Computed values

Within DFT-r2SCAN, FeCo3 (P-3m1) is found to have a net magnetization of 1.99 μB per atom.
Within HISS, a (11-20) film of RbRuF6 (approximately 8 Å thick) is found to have a net magnetization of 0.38 μB per atom.
MoWP2O8F2 (P-1) was studied in DFT-PBEsol (remark: doubtful), where its net magnetization equals 0.07 μB per atom.
RuRhNi2Cu8 (I4/mmm) was studied in mBEEF, where its net magnetization equals 0.23 μB per atom.
Within DFT-PBEsol, CaV2O5 (Cmcm) is found to have a net magnetization of 0.25 μB per atom.
A (100) film of YbRu2Si2 (around 8 angstroms thick, outermost ruthenium swapped out for cobalt) was studied in DFT-PBEsol, where its net magnetization equals 0.10 μB per atom.
Within DFT-r2SCAN, Fe5Ir (Cmmm) is found to have a net magnetization of 2.43 μB per atom.
Within DFT (LDA), V2CrCo (P4/mmm) is found to have a net magnetization of 0.00 μB per atom.
the CoPtNi2Al4 (110) surface (P4mm) (8.1 Å thick film) was studied in DFT-r2SCAN, where its net magnetization equals 0.08 μB per atom.
Within DFT-HSE06, Mg2MnNi3 (P63/mmc) is found to have a net magnetization of 0.76 μB per atom.
UOSe (P4/nmm) was studied in DFT-HSE06, where its net magnetization equals 0.67 μB per atom.
the CrCoPt2 (100) surface (I4/mmm) (5.6 Å thick film) was studied in DFT (LDA) (remark: not the ground state), where its net magnetization equals 1.19 μB per atom.
Within LDA+SOC, La4Fe2AlGaC2 (I4/mmm) is found to have a net magnetization of 0.02 μB per atom.
Within DFT-PBEsol, the (100) surface of UAsS (I4/mmm) (5.7 Å film) is found to have a net magnetization of 0.58 μB per atom.
the FeCr2S4 (010) surface (C2/m) (4.7 Å thick film) was studied in DFT-r2SCAN (remark: doubtful), where its net magnetization equals 0.48 μB per atom.
A (100) film of YMnSiN (roughly 7 angstroms thick, using the ordered phase's crystallographic axes, outermost manganese atoms replaced by iron) was studied in DFT-r2SCAN, where its net magnetization equals 0.39 μB per atom.
Within DFT-HSE06, the Mn4ZnGaC2 (11-20) surface (P-6m2) (5.7 Å thick film) is found to have a net magnetization of 1.53 μB per atom.
the FePdAl2 (110) surface (P4/mmm) (4.1 Å thick film) was studied in DFT-r2SCAN, where its net magnetization equals 0.64 μB per atom.
the La3FeC3 (010) surface (Cmcm) (10.6 Å thick film) was studied in DFT-PBEsol, where its net magnetization equals 0.17 μB per atom.
NaFe2Sb2 (I4/mmm) was studied in DFT (LDA), where its net magnetization equals 0.86 μB per atom.
Within DFT-HSE06, MnCuSn2S6 (Pm) is found to have a net magnetization of 0.44 μB per atom.
ErRu2Si2 (I4/mmm) was studied in DFT-HSE06, where its net magnetization equals 0.61 μB per atom.
hexagonal FeNiGe was studied in N12 (remark: not the ground state), where its net magnetization equals 0.71 μB per atom.
The (010) surface of SrVO3 (P21/m) (4.0 Å film) was studied in DFT-PBEsol, where its net magnetization equals 0.20 μB per atom.
Fe2Pt5Ni3 (C2/m) was studied in DFT-PBEsol, where its net magnetization equals 0.97 μB per atom.
Mn12Ge2SnSi (Fm-3) was studied in DFT-r2SCAN, where its net magnetization equals 2.79 μB per atom.
Within DFT-HSE06, the (001) surface of Ni4ZnO5 (Immm) (7.3 Å film) (remark: not the ground state) is found to have a net magnetization of 0.80 μB per atom.
the IrNi5 (100) surface (C2/m) (15.0 Å thick film) was studied in DFT-HSE06 (remark: doubtful: the cells may be in different spin or electronic states, so their differences needn't come from the stated change), where its net magnetization equals 0.94 μB per atom.
Within DFT-PBEsol, Fe2Co2PtNi (P-3m1) is found to have a net magnetization of 1.61 μB per atom.
The (100) surface of Fe4Co3 (I4/mmm) (5.6 Å film) was studied in DFT-PBEsol, where its net magnetization equals 2.34 μB per atom.
Within DFT-PBEsol, CoPd4Al5 (P4/mmm) is found to have a net magnetization of 0.05 μB per atom.
the Fe5As (010) surface (Cmmm) (11.8 Å thick film) was studied in DFT-PBEsol, where its net magnetization equals 1.74 μB per atom.